Computed values

Mo(CH2CHCH2)Cp(CO)2 adsorbed on Mo(110) precovered with 11.4 O per nm², 1.75 nm² surface supercell by optB88-vdW//rev-vdW-DF2 (remark: the same calculation in rev-vdW-DF2 missed its lab check on clean surfaces; the layer rearranges into a higher form than its reference, and a lower one may exist; the layer has a lower arrangement that the search missed) -> adsorption energy (negative if bound) -1.35 eV